First-principles data

We ran r²SCAN+rVV10 on a neutral Si atom on As's site in clean InAs(110) surface (A = 1.57 nm² per surface cell) and found that its ⟨d(Si–host)⟩ for the bonds of Si in the top atomic layer is 2.58 Å, its avg. Si-host bond length (Si in atomic layer 2) is 2.57 Å, its average bond length between Si in the third atomic layer and its host neighbors is 2.57 Å, its average Si–host bond length in the fourth layer is 2.56 Å and its average bond length between a Si atom in the sixth atomic layer and its host neighbors is 2.55 Å.